Calculated properties

r2SCAN gives the (010) surface of Hf2CuGe (P21/m, no. 11) (thickness t = 11.2 Å) a work function of 3.74 eV.
PBEsol predicts that a film with its surfaces parallel to the (110) planes of PdNi4 (thickness ≈ 8 Å, indexed as {210} in the underlying cubic cell, Pt substituted for the outermost Ni) has a work function of 5.08 eV.
HSE12 gives the (0001) surface of Nb5Mo4 (P-3m1, no. 164) (thickness t = 8.3 Å) a work function of 3.79 eV.
SOGGA predicts that the (110) surface of TiRu2Pt2Al3 (P4mm, no. 99) (thickness t = 10.9 Å) has a work function of 4.70 eV.
LDA predicts that the (010) surface of V5Ir (Cmmm, no. 65) (thickness t = 12.5 Å) has a work function of 4.44 eV.
r2SCAN gives the (0001) surface of Pd3Zn2Al2 (R-3m, no. 166) (thickness t = 6.8 Å) a work function of 4.10 eV.
HISS predicts that the (010) surface of Ba2CaTaO6 (C2/m) (8.9 Å film) has a work function of 6.80 eV.
r2SCAN gives the (11-20) surface of Hf4C2AsSe (P-6m2, no. 187) (thickness t = 6.8 Å) a work function of 3.84 eV.
rMGGAC gives a sheet of HfTaSe2Te2 (P2/m) (2 layers) (remark: doubtful) a work function of 4.74 eV.
LDA predicts that the (100) surface of Hf2Ir (I4/mmm) (4.9 Å film) has a work function of 3.63 eV.
HSE06 gives the (11-20) surface of η-Ti3N2 (thickness t = 4.5 Å) a work function of 2.97 eV.
PBEsol gives the (10-10) surface of Ti2Ru3Ga (P-3m1, no. 164) (thickness t = 11.1 Å) a work function of 4.21 eV.
r2SCAN gives the (001) surface of Pt3Ge2Si2 (C2/m, no. 12) (thickness t = 5.0 Å) a work function of 4.81 eV.
r2SCAN gives the (110) surface of Ti8Zn (I4/mmm, no. 139) (thickness t = 12.2 Å) a work function of 4.02 eV.
MGGAC gives the (0001) surface of CaY3 (P63/mmc) (11.4 Å film) a work function of 3.24 eV.
rev-vdW-DF2 gives the (11-20) surface of Ba3SnN (P63/mmc, no. 194) (thickness t = 11.3 Å) a work function of 2.41 eV.
AM05 predicts that the (010) surface of Zr2VCN2 (Imm2) (6.7 Å film) has a work function of 2.77 eV.
PBEsol+SOC predicts that the (100) surface of Ni3In (I4/mmm, no. 139) (thickness t = 3.8 Å) has a work function of 4.58 eV.
rVV10 gives a two-dimensional structure of ZrTaSnSe6 (Cm, no. 8) (2 monolayers) (remark: doubtful) a work function of 5.52 eV.
HSE06 gives a film with its surfaces parallel to the (0001) planes of Mn3Co (~8 Å thick, outermost Co replaced by Ni) a work function of 5.03 eV.
WC predicts that the (100) surface of Nb6NiCu (I4/mmm, no. 139) (thickness t = 11.6 Å) has a work function of 4.02 eV.
HSE06 predicts that the (010) surface of ZrTiMo2C4 (C2/m) (6.2 Å film) has a work function of 3.75 eV.
r2SCAN gives the (100) surface of Sc5Fe (C2/m, no. 12) (thickness t = 15.3 Å) a work function of 3.10 eV.
SCAN+rVV10 gives the (100) surface of In3AlSb4 (C2/m, no. 12) (thickness t = 21.0 Å) a work function of 4.58 eV.